Computed values

ZnAl2P2I2 (C2), +2% biaxial strain in the (001) plane
functional: MACE-MPA-0 (machine-learned potential)
strain energy E_s: 3.915 meV per atom
⟨σ_∥⟩ (tension positive): 1.051 GPa

ordered Cd0.25Hg0.75Se (#215), under biaxial strain of -1% in the (001) plane
functional: DFT-LDA
strain energy E_s: 0.663 meV per atom
⟨σ_∥⟩ (tension positive): -0.404 GPa

ordered InSb0.75P0.25 (#215), +0.75% strain applied along the [110] axis
functional: MACE-MPA-0+D3(BJ) (machine-learned potential)
strain energy E_s: 0.274 meV per atom
uniaxial stress (tension positive): 0.355 GPa

GeS (#160), under biaxial strain of -3% in the (0001) plane
functional: DFT (PBEsol)
strain energy E_s: 14.27 meV per atom
⟨σ_∥⟩ (tension positive): -3.962 GPa

ordered InP0.5As0.5 (#160), under biaxial strain of +1.2% in the (11-20) plane
functional: DFT (PBE)
strain energy E_s: 2.541 meV per atom
⟨σ_∥⟩ (tension positive): 1.237 GPa

ordered Sn0.375Si0.625 (#35), +2% strain applied along the [100] axis
functional: DFT (PBEsol)
strain energy E_s: 2.981 meV per atom
uniaxial stress (tension positive): 1.983 GPa

Ca5ZnO6 (P-6m2), +3% biaxial strain in the (0001) plane
functional: PET-OMat-S (machine-learned potential)
strain energy E_s: 13.23 meV per atom
⟨σ_∥⟩ (tension positive): 4.085 GPa

Li2GaAlO4 (C2/m), +2% biaxial strain in the (001) plane, other dimensions held
functional: SevenNet-l3i5 (machine-learned potential)
strain energy E_s: 6.501 meV per atom
⟨σ_∥⟩ (tension positive): 5.673 GPa